[rev-vdW-DF2] the reaction Mo(acac)3(g) + 27/10 SiH4(g) → Mo(s) + 27/10 SiH3OC(CH3)(CHC(CH3)(O))(g) + 3/10 CO2(g) + 6/5 CH4(g), acac: acetylacetonate (remark: this method missed its lab check, putting depositions too far uphill): electronic energy change of the reaction, ΔE = -1.06 eV, reaction free energy at 200 °C with each gas at 1 bar = -1.45 eV, reaction free energy at 300 °C with each gas at 1 bar = -1.57 eV, reaction free energy at 400 °C with each gas at 1 bar = -1.70 eV
[rev-vdW-DF2] reaction Sc(N(CH3)2)3(g) + 3/2 [AlI3]2(g) + 3 H2(g) → Al3Sc(s) + 3 HCN(g) + 3 CH4(g) + 9 HI(g) (remark: this method missed its lab check, putting depositions too far uphill): electronic energy change of the reaction, ΔE = 12.60 eV, reaction free energy at 200 °C with each gas at 1 bar = 5.16 eV, reaction free energy at 300 °C with each gas at 1 bar = 3.83 eV, reaction free energy at 400 °C with each gas at 1 bar = 2.50 eV
[RPBE//rev-vdW-DF2] reaction MoO2Br2(g) + 5/3 Si3H8(g) → MoSi2(s) + SiBr2(g) + 2 SiO(g) + 20/3 H2(g) (remark: this method missed its lab check, putting depositions too far uphill): electronic energy change of the reaction, ΔE = 1.72 eV, reaction free energy at 200 °C with each gas at 1 bar = -2.36 eV, reaction free energy at 300 °C with each gas at 1 bar = -3.13 eV, reaction free energy at 400 °C with each gas at 1 bar = -3.91 eV
[r2SCAN+rVV10//rev-vdW-DF2] reaction CoCp(CO)2(g) + 6 SiH2Cl2(g) → CoSi2(s) + 4 SiHCl3(g) + 5/2 C2H2(g) + 2 CO(g) + 4 H2(g) (remark: this method missed its lab check, putting depositions too far uphill): electronic energy change of the reaction, ΔE = 5.40 eV, reaction free energy at 200 °C with each gas at 1 bar = 1.63 eV, reaction free energy at 300 °C with each gas at 1 bar = 0.94 eV, reaction free energy at 400 °C with each gas at 1 bar = 0.24 eV
[r2SCAN+rVV10//rev-vdW-DF2] reaction Ru(Me-amd)2(CO)2(g) + SiH3CH3(g) → RuSi(s) + 2 CH3NCCH2(g) + 2 HCN(g) + 2 CO(g) + 4 H2(g) + CH4(g), Me-amd: N,N'-dimethylacetamidinate (remark: this method missed its lab check, putting depositions too far uphill): electronic energy change of the reaction, ΔE = 8.01 eV, reaction free energy at 200 °C with each gas at 1 bar = 0.95 eV, reaction free energy at 300 °C with each gas at 1 bar = -0.30 eV, reaction free energy at 400 °C with each gas at 1 bar = -1.55 eV
[rev-vdW-DF2] reaction Rh(EtCp)(chd)(g) + 69/2 H2O2(g) → Rh(s) + 13 CO2(g) + 43 H2O(g), chd: 1,3-cyclohexadiene (remark: this method missed its lab check, putting depositions too far uphill): electronic energy change of the reaction, ΔE = -106.63 eV, reaction free energy at 200 °C with each gas at 1 bar = -120.66 eV, reaction free energy at 300 °C with each gas at 1 bar = -123.43 eV, reaction free energy at 400 °C with each gas at 1 bar = -126.12 eV
[RPBE//rev-vdW-DF2] reaction RuH2(PF3)4(g) + 1/2 [AlCl3]2(g) + 1/2 H2(g) → RuAl(s) + 4 PF3(g) + 3 HCl(g) (remark: this method missed its lab check, putting depositions too far uphill): electronic energy change of the reaction, ΔE = 3.75 eV, reaction free energy at 200 °C with each gas at 1 bar = -0.14 eV, reaction free energy at 300 °C with each gas at 1 bar = -0.88 eV, reaction free energy at 400 °C with each gas at 1 bar = -1.62 eV
[r2SCAN+rVV10//rev-vdW-DF2] reaction Ru(CH3)Cp(CO)2(g) + 14 N2O(g) → Ru(s) + 8 CO2(g) + 4 H2(g) + 14 N2(g) (remark: this method missed its lab check, putting depositions too far uphill): electronic energy change of the reaction, ΔE = -33.77 eV, reaction free energy at 200 °C with each gas at 1 bar = -42.18 eV, reaction free energy at 300 °C with each gas at 1 bar = -43.66 eV, reaction free energy at 400 °C with each gas at 1 bar = -45.18 eV
[RPBE//rev-vdW-DF2] reaction Rh(C2H4)2Cp(g) + Al(N(CH3)2)3(g) → RhAl(s) + CpH(g) + 2 CH3NCH2(g) + 2 C2H4(g) + HCN(g) + H2(g) + CH4(g) (remark: this method missed its lab check, putting depositions too far uphill): electronic energy change of the reaction, ΔE = 1.25 eV, reaction free energy at 200 °C with each gas at 1 bar = -3.73 eV, reaction free energy at 300 °C with each gas at 1 bar = -4.63 eV, reaction free energy at 400 °C with each gas at 1 bar = -5.53 eV
[RPBE//rev-vdW-DF2] the reaction TiF4(g) + 3 SiH3CH3(g) → TiSi2(s) + SiF4(g) + 3 H2(g) + 3 CH4(g) (remark: this method missed its lab check, putting depositions too far uphill): electronic energy change of the reaction, ΔE = -1.48 eV, reaction free energy at 200 °C with each gas at 1 bar = -2.59 eV, reaction free energy at 300 °C with each gas at 1 bar = -2.83 eV, reaction free energy at 400 °C with each gas at 1 bar = -3.08 eV
[rev-vdW-DF2] the reaction Ni(CH2CHCH2)Cp(g) + SiH3CH3(g) → NiSi(s) + 9/5 CpH(g) + 13/5 H2(g) (remark: this method missed its lab check, putting depositions too far uphill): electronic energy change of the reaction, ΔE = -0.46 eV, reaction free energy at 200 °C with each gas at 1 bar = -1.99 eV, reaction free energy at 300 °C with each gas at 1 bar = -2.25 eV, reaction free energy at 400 °C with each gas at 1 bar = -2.52 eV
[rev-vdW-DF2] reaction Ti(C6H6)2(g) + Al(CH3)3(g) → TiAl(s) + 2 C6H6(g) + 3/4 C2H4(g) + 3/2 CH4(g) (remark: this method missed its lab check, putting depositions too far uphill): electronic energy change of the reaction, ΔE = -0.95 eV, reaction free energy at 200 °C with each gas at 1 bar = -2.04 eV, reaction free energy at 300 °C with each gas at 1 bar = -2.28 eV, reaction free energy at 400 °C with each gas at 1 bar = -2.50 eV
[RPBE//rev-vdW-DF2] reaction Pt(CH2CHCH2)2(g) + SiH2I2(g) → PtSi(s) + 2 CH3CHCH2(g) + I2(g) (remark: this method missed its lab check, putting depositions too far uphill): electronic energy change of the reaction, ΔE = -1.70 eV, reaction free energy at 200 °C with each gas at 1 bar = -2.33 eV, reaction free energy at 300 °C with each gas at 1 bar = -2.49 eV, reaction free energy at 400 °C with each gas at 1 bar = -2.64 eV
[optB88-vdW//rev-vdW-DF2] reaction Ir(C2H4)2(acac)(g) + 3 (CH3)2NNH2(g) → Ir(s) + 3 CH3NCH2(g) + 2 C2H4(g) + 3 HCN(g) + 2 CO(g) + 13/2 H2(g), acac: acetylacetonate (remark: this method missed its lab check, putting depositions too far uphill): electronic energy change of the reaction, ΔE = 7.95 eV, reaction free energy at 200 °C with each gas at 1 bar = -2.78 eV, reaction free energy at 300 °C with each gas at 1 bar = -4.60 eV, reaction free energy at 400 °C with each gas at 1 bar = -6.43 eV
[rev-vdW-DF2] the reaction 2 RuAl(s) + Ru(tmm)(CO)3(g) → Al2O3(s) + 3 Ru(s) + 11/2 C(s) + 3/2 CH4(g), tmm: trimethylenemethane (remark: this method missed its lab check, putting depositions too far uphill): electronic energy change of the reaction, ΔE = -11.11 eV, reaction free energy at 200 °C with each gas at 1 bar = -10.55 eV, reaction free energy at 300 °C with each gas at 1 bar = -10.43 eV, reaction free energy at 400 °C with each gas at 1 bar = -10.30 eV
[rev-vdW-DF2] reaction 2 Ni(tmeda)Cl2(g) + SiHCl3(g) + 3 H2(g) → Ni2Si(s) + 2 tmeda(g) + 7 HCl(g), tmeda: tetramethylethylenediamine (remark: this method missed its lab check, putting depositions too far uphill): electronic energy change of the reaction, ΔE = 1.89 eV, reaction free energy at 200 °C with each gas at 1 bar = -0.78 eV, reaction free energy at 300 °C with each gas at 1 bar = -1.29 eV, reaction free energy at 400 °C with each gas at 1 bar = -1.80 eV